Simulation summary

1. InGaZnO4 (P2/m), N on O's site next to a vacancy of O, with its cations ordered, in its lowest form at each charge: HSE06 (remark: the pair may not be bound; the supercell may bias an open shell's anisotropy; its two charges lie on unlike sites or axes; not checked against measurements) transition level above the valence band top at a hydrostatic volume change of +1.5% (+2/+1) 1.214 eV, transition level above the valence band top at -2% biaxial strain in the (001) plane (+2/+1) 1.457 eV, transition level above the valence band top at +2% biaxial strain in the (001) plane (+2/+1) 0.821 eV, transition level above the valence band top at -1% strain under uniaxial stress along [100] (+2/+1) 1.172 eV, transition level above the valence band top at +1% strain under uniaxial stress along [100] (+2/+1) 1.011 eV
2. P on Se's site in free-standing monolayer GeSe (puckered): rev-vdW-DF2 (remark: a carrier spreads over the cell; not checked against measurements) formation energy when neutral (from black P and solid Se) 1.22 eV
3. clean W(110), tetrakis(dimethylamido)hafnium adsorbed on a full inhibitor layer of acetylacetone (enol) (bound by Hacac → C5H7O2* + ½ H2; 2.7 per nm²), less one molecule per cell,, 1.48 nm² supercell: r²SCAN+rVV10 (remark: not checked against measurements) molecular adsorption energy (negative if bound) -0.92 eV
4. Hf(HCl)(NH)Cl2* formation from Hf(NH2)Cl3* on Hf/N-terminated HfN(100): rev-vdW-DF2 (remark: this method puts whole depositions too far uphill; the program warned about an electronic state) reaction energy (each species adsorbed separately) 2.85 eV
5. amorphous 1:2:1 indium-gallium-zinc oxide, Zn atom (neighbours O at 1.95, 2.03 and 2.04 Å; H at 1.73 Å; nearest metal Zn at 2.81 Å; 1.73 Å from the defect) at an O vacancy holding one H (charge 0; as H on metal; the missing O was bonded to 1 In and 2 Zn; nearest metals Zn at 1.8 Å, Zn at 1.8 Å, In at 2.6 Å, Ga at 3.3 Å and Ga at 3.7 Å): HSE06 on r²SCAN geometries (remark: a learned potential made the glass; this form is never the stable one in HSE06) net s spin on the atom (in its PAW sphere) -0.002 electrons, net p spin on the atom (in its PAW sphere) 0.002 electrons, net d spin on the atom (in its PAW sphere) 0.005 electrons
6. one added water molecule (whole or as two hydroxyls) in amorphous In-Zn oxide (In:Zn = 1:1), mean of void-adjacent sites: r2SCAN (remark: a learned potential made the glass; not checked against measurements, and a related check on crystals missed) energy as two hydroxyls less that as the whole molecule -0.65 eV
7. reaction CN* → C* + N* on Ni-terminated δ-Ni2Si(100) (axes b < a < c): r²SCAN+rVV10//rev-vdW-DF2 (remark: not checked against measurements) reaction energy (each species adsorbed separately) 1.34 eV
8. HO2⁻-mediated Si–H bond oxidation of the SiGe model cluster Si(GeH3)(OH)2–H in aqueous solution, reactants plus 3 explicit H2O, etchant conc. 1 M, multistep oxidative route: PBE0-D3(BJ)/SMD//B3LYP-D4 (remark: this method missed its lab check) Gibbs energy barrier at 25 °C (largest rise from the reactants or any minimum reached first) 51.9 kJ/mol, log10 of the Eyring rate per bond in s⁻¹ (25 °C, 1 mol/L of etchant) 3.7